DFT results

Compound & Symmetry & System & Theory & Remark & Result & experiment \\
\hline
MgTl$_2$C$_2$ & #164 & - & revPBE+D3(BJ) & - & mean density of states in a window of roughly ±0.2 eV centred on E$_F$ 0.328 states/eV per atom & - \\
metallic silver (Ag) & - & - & LDA & - & mean density of states in a window of roughly ±0.2 eV centred on E$_F$ 0.256 states/eV per atom; average electron speed at the Fermi level 14.37 10⁵ m/s; Voigt–Reuss–Hill shear modulus 37.95 GPa; Young's modulus (Voigt–Reuss–Hill average) 104.3 GPa; elastic constant C$_{11}$ 165.8 GPa; elastic constant C$_{12}$ 125.5 GPa & shear modulus 29 GPa (fcc), Young's modulus 75.8 GPa (fcc), C11 120 GPa (fcc, single crystal, 298 K), C12 93.67 GPa (fcc, single crystal, 300 K) \\
Pt$_6$TiSi$_2$ & #174 & at p = 9 GPa & PBE & - & mean density of states in a window of roughly ±0.2 eV centred on E$_F$ 0.219 states/eV per atom & - \\
NiCuIn4 & I422 & - & PBE & doubtful: the k-mesh, or the interpolation on it, may be too coarse & mean density of states in a window of roughly ±0.2 eV centred on E$_F$ 0.473 states/eV per atom & - \\
NbTi$_3$Si$_4$ & #47 & +1.5% (001) biaxial strain & PBE & - & mean density of states in a window of roughly ±0.2 eV centred on E$_F$ 0.614 states/eV per atom & - \\
Ge$_2$VSbTe$_5$ & #156 & - & rev-vdW-DF2 & - & mean density of states in a window of roughly ±0.2 eV centred on E$_F$ 0.443 states/eV per atom; spin polarization ratio near the Fermi energy 90.17 %; maximum atom-resolved spin moment 2.104 μB & - \\
CoSe & P63/mmc & at 3 GPa & WC & - & mean density of states in a window of roughly ±0.2 eV centred on E$_F$ 1.001 states/eV per atom; average electron speed at the Fermi level 3.454 10⁵ m/s & - \\
Bi$_3$As$_5$ & #160 & at p = 3 GPa & PBEsol & doubtful & mean density of states in a window of roughly ±0.2 eV centred on E$_F$ 0.078 states/eV per atom & - \\